First-principles data

Calculations on Ti2Ta2Ru5Al (Amm2, no. 38) with PBEsol (remark: doubtful) yield a density of states within about 0.2 eV of the Fermi level of 0.344 states/eV per atom. With PBE, we obtain for Al4P3As (Amm2, no. 38) a lowest optical phonon at the zone centre (negative if imaginary) of 86.72 cm⁻¹, a mean electronic relative permittivity of 8.471 and a long-wavelength refractive index (mean over directions) of 2.910.